DFT results

Formula  Space group  System  Functional  Result
monoclinic KFeSe2  #15  +0.75% equibiaxial strain in (001)  r²SCAN  maximum first-shell bond length around potassium 3.608 angstrom; (001) out-of-plane strain -0.258 %
orthorhombic K2Li4SbAs  #25  +0.75% equibiaxial strain in (001)  r²SCAN  maximum first-shell bond length around potassium 3.777 angstrom; (001) out-of-plane strain -0.741 %
monoclinic potassium tetrachloroaurate  #14  +1.6% [010] uniaxial strain  r²SCAN  maximum first-shell bond length around potassium 3.558 angstrom
monoclinic potassium tetratitanate  #12  -2.4% [010] uniaxial strain  HSE06  maximum first-shell bond length around potassium 3.531 angstrom; average transverse strain 0.830 %
orthorhombic K4Au2PBi  #38  -2% [100] uniaxial strain  HSE06  maximum first-shell bond length around potassium 4.232 angstrom; average transverse strain 0.541 %
orthorhombic KU2Te6  #71  -  PBEsol  maximum first-shell bond length around potassium 3.565 angstrom
K2SnAs2  Ibam  -  HSE06  maximum first-shell bond length around potassium 4.157 angstrom
monoclinic CsK2TlCl4  #10  +0.5% equibiaxial strain in (010)  r²SCAN  maximum first-shell bond length around potassium 3.241 angstrom; (010) out-of-plane strain -0.450 %
KGaBr6  P1  -3% uniaxial strain along [001]  r²SCAN  maximum first-shell bond length around potassium 3.973 angstrom
K2Sn4SeS7  P1  -  HSE06  maximum first-shell bond length around potassium 4.069 angstrom
triclinic RbKAg2Cl6  #2  P = 4 GPa  r²SCAN  maximum first-shell bond length around potassium 3.507 angstrom; volume strain ε_V -16.43 %
monoclinic KNaPuCl6  #8  +3% equibiaxial strain in (001)  PBEsol  maximum first-shell bond length around potassium 3.194 angstrom; (001) out-of-plane strain -2.364 %
orthorhombic KNaTa2O6  #38  +4.5% (001) biaxial strain, out-of-plane dimension fixed  PBEsol  maximum first-shell bond length around potassium 2.958 angstrom
monoclinic K2AuCuSe2  #12  +1.5% equibiaxial strain in (010)  HSE06  maximum first-shell bond length around potassium 3.670 angstrom; (010) out-of-plane strain -0.925 %